Computed values

| Compound | Space group | System | Theory | Remark | Result |
|---|---|---|---|---|---|
| orthorhombic LaInO3 | Pnma | oxygen interstitial (O_i) | r²SCAN with HSE06 band edges | - | number of unpaired electrons in the +2 charge state 0.00; number of unpaired electrons in the +1 charge state 1; number of unpaired electrons in the 0 charge state 0.00; number of unpaired electrons in the -2 charge state 0.00 |
| Al2CS | P-4m2 | nitrogen replacing sulfur (NS) | r²SCAN with HSE06 band edges | further charges may be stable | number of unpaired electrons in the 0 charge state 1; number of unpaired electrons in the -1 charge state 0.00 |
| Ca3Al2P4 | C2/c | aluminum antisite on the phosphorus site (AlP), Wyckoff position 8f (0.11, 0.33, 0.48) | r²SCAN with HSE06 band edges | further charges may be stable | number of unpaired electrons in the +4 charge state 0.00; number of unpaired electrons in the +3 charge state 1; number of unpaired electrons in the +1 charge state 1; number of unpaired electrons in the 0 charge state 2; number of unpaired electrons in the -1 charge state 1; number of unpaired electrons in the -2 charge state 0.00 |
| CaV2O6 | C2/m | hydrogen at an interstitial site (H_i) | r²SCAN with HSE06 band edges | - | number of unpaired electrons in the +1 charge state 0.00; number of unpaired electrons in the 0 charge state 1 |
| AlTaO4 | C2/m | tantalum antisite on the aluminum site (TaAl) | r²SCAN with HSE06 band edges | - | number of unpaired electrons in the +2 charge state 0.00; number of unpaired electrons in the +1 charge state 1; number of unpaired electrons in the 0 charge state 0.00; number of unpaired electrons in the -1 charge state 1 |
| Sr3ZnPdO6 | R-3c | zinc antisite on the palladium site (ZnPd) | r²SCAN with HSE06 band edges | further charges may be stable | number of unpaired electrons in the 0 charge state 2; number of unpaired electrons in the -1 charge state 1; number of unpaired electrons in the -2 charge state 0.00 |
| C9H5N3 | P21/c | silicon replacing nitrogen (SiN), atomic position 4e: 0.38, 0.04, 0.66 | r²SCAN+rVV10 with HSE06 band edges | - | number of unpaired electrons in the +1 charge state 0.00; number of unpaired electrons in the 0 charge state 1 |
| SrSbS2F | P-1 | nitrogen replacing sulfur (NS), Wyckoff position 2i (0.16, 0.38, 0.38) | r²SCAN+rVV10 with HSE06 band edges | - | number of unpaired electrons in the +1 charge state 0.00; number of unpaired electrons in the 0 charge state 1; number of unpaired electrons in the -1 charge state 0.00 |
| pseudowollastonite-type BaGeO3 | C2/c | vacancy on the oxygen sublattice (VO), Wyckoff position 8f (0.22, 0.41, 0.39) | r²SCAN with HSE06 band edges | further charges may be stable | number of unpaired electrons in the +2 charge state 0.00; number of unpaired electrons in the +1 charge state 1; number of unpaired electrons in the 0 charge state 0.00 |
| YAG (Y3Al5O12) | Ia-3d | Y vacancy | r²SCAN with HSE06 band edges | - | number of unpaired electrons in the -2 charge state 1; number of unpaired electrons in the -3 charge state 0.00 |
| Bi2MgO4 | C2/m | nitrogen replacing oxygen (NO), Wyckoff position 4i (0.17, 0, 0.81) | r²SCAN with HSE06 band edges | - | number of unpaired electrons in the +3 charge state 0.00; number of unpaired electrons in the +2 charge state 1; number of unpaired electrons in the +1 charge state 0.00; number of unpaired electrons in the -1 charge state 0.00 |
| InSiTe3 | P-31m | vacancy on the tellurium sublattice (VTe) | r²SCAN+rVV10 with HSE06 band edges | - | number of unpaired electrons in the +2 charge state 0.00; number of unpaired electrons in the +1 charge state 1; number of unpaired electrons in the 0 charge state 0.00 |
| CaCN2 | R-3m | phosphorus replacing nitrogen (PN) | r²SCAN with HSE06 band edges | further charges may be stable | number of unpaired electrons in the +1 charge state 1; number of unpaired electrons in the 0 charge state 0.00 |
| Mo2O4(P2O7) | Pnma | interstitial Li | r²SCAN with HSE06 band edges | further charges may be stable | number of unpaired electrons in the +1 charge state 0.00; number of unpaired electrons in the 0 charge state 1 |
| BeTe | F-43m | Al on Be's site | r²SCAN with HSE06 band edges | - | number of unpaired electrons in the +1 charge state 0.00; number of unpaired electrons in the 0 charge state 1; number of unpaired electrons in the -1 charge state 0.00 |
| garnet-type Ca3In2Si3O12 | - | magnesium replacing indium (MgIn) | r²SCAN with HSE06 band edges | further charges may be stable | number of unpaired electrons in the 0 charge state 1; number of unpaired electrons in the -1 charge state 0.00 |